DFT results

At the MACE-MPA-0 (machine-learned potential) level, Pd4Au3Ag2Sn3 in P-3m1, no. 164 shows an E_form of -0.27 eV per atom.

At the PET-OMAD-S (machine-learned potential) level, TiMoN2 in P63/mmc shows an E_form of -1.22 eV per atom.

At the SevenNet-0 (machine-learned potential) level, Ag2GaAlO4 in Pc, no. 7 shows an E_form of -1.56 eV per atom.

At the PBE+U level, GdHf2SiC in Cmcm, no. 63 shows an E_form of -0.38 eV per atom.

According to r²SCAN, Ta2NbAsO10 in Pm, no. 6 has an E_form of -2.45 eV per atom.

At the GGA-PBEsol level, Pb2ZrTiO6 in P4mm, no. 99 shows an E_form of -2.49 eV per atom.

According to rSCAN, TiHfSi2 in Pmmm, no. 47 (remark: doubtful: it includes the strain energy of another functional's geometry) has an E_form of -0.47 eV per atom.

According to PET-MAD-S 1.6 (machine-learned potential), K4LiInF8 in C2/m, no. 12 has an E_form of -2.99 eV per atom.

According to GGA-PBE, HfCoSi2 in Pmma has an E_form of -0.42 eV per atom.

At the PET-MAD-S 1.6 (machine-learned potential) level, SrCaF4 in Fd-3m shows an E_form of -4.26 eV per atom.

At the GGA-PBE level, Na2Li2Se3S in P3m1, no. 156 shows an E_form of -0.82 eV per atom.

According to MACE-MPA-0 (machine-learned potential), CrNi2B3 in Amm2 has an E_form of -0.26 eV per atom.